(101) face of α-cristobalite (SiO2) bearing 4.9 single silanols (≡Si–OH) per square nanometre, reaction O-SiH(NMe2)2* + MeOH → O-SiH(NMe2)(OMe)* + HNMe2 (co-reactant's ligand exchange; following O-H* + SiH(NMe2)3 → O-SiH(NMe2)2* + HNMe2; the grafted Si is bonded to one O of the surface), 1.63 nm² cell / HSE06-D3(BJ)//r2SCAN+rVV10 with a ωB97M-V cluster correction (remark: r2SCAN+rVV10 missed its lab check on barriers) / Ea (from the adsorbed state): 0.93 eV / ΔETS (vs. separated reactants): 0.15 eV / ΔE‡_rev (adsorbed products → TS): 0.97 eV
otherwise H-terminated Ge(110), reaction GeH3Cl(g) → GeH3* + Cl* (dissociative adsorption) at two bonded surface atoms (bare Ge and bare Ge), 1.36 nm² cell / HSE06-D3(BJ)//r2SCAN+rVV10 (remark: r2SCAN+rVV10 missed its lab check on barriers) / activation barrier from the adsorbed state: 0.37 eV / energy of the transition state above the separated reactants: -0.19 eV / reverse activation energy: 1.98 eV / overall barrier height, largest energy difference between any state and a later, higher one: 0.37 eV
Si(100)-(2×1) with a monolayer of hydrogen (one H on every dimerized Si), reaction Si-H* + SiH(NMe2)3 → Si-NMe2* + SiH2(NMe2)2 (ligand's swap with surface hydrogen), 1.18 nm² cell / r2SCAN+rVV10 (remark: not checked against measurements) / Ea (from the adsorbed state): 1.21 eV / ΔETS (vs. separated reactants): 0.64 eV / ΔE‡_rev (adsorbed products → TS): 0.85 eV / overall ΔE‡ including the desorption step (greatest rise from any state to any that follows it): 1.21 eV
otherwise H-covered Si(001)-2×1, with its top layer of Ge, reaction GeH2C4H9* → GeH3* + CH2C(CH3)2(g) (β-hydride elimination; the group's β H atom goes to the Ge atom that bore the alkyl) at the two atoms of one dimer (Ge-GeH2C4H9 and Ge-H), 2.36 nm² cell / RPBE//r2SCAN+rVV10 (remark: not checked against measurements) / Ea: 3.29 eV / ΔE‡_rev (adsorbed products → TS): 2.49 eV
β-Si3N4(0001) surface with 6.0 Cl atoms and 6.0 NH groups per nm², etch step (*N)2(*NH)SiCl + HF(g) + H2O(g) → (*N)2(*NH)SiF + HCl(g) + H2O(g) (HF replacing Cl, with H2O as the proton's relay), 1.50 nm² cell / HSE06-D3(BJ)//r2SCAN+rVV10 with a CCSD(T) cluster correction (remark: r2SCAN+rVV10 missed its lab check on barriers) / energy barrier from the adsorbed reactants to the transition state: 1.57 eV / ΔETS vs. isolated reactants: 1.02 eV / ΔE‡_rev (adsorbed products → TS): 2.14 eV / effective activation energy Ea,eff (largest rise from any state to any subsequent state, desorption included): 1.57 eV